Nb3Ir (Pm-3n), Sn substituting for Ir, 1 in 8 by DFT-PBEsol -> density of states within about 0.4 eV of the Fermi level 0.812 states/eV per atom